DFT results

compound; symmetry; case; method; remark; barrier for electrons from rutile TiO2 by G0W0 at the most stable face [eV]
LiTlO2; I41/amd; (100) surface, against: TiO2; band alignment in G0W0 (on r2SCAN's bands); about 0.5 eV less on a face of like energy; 0.12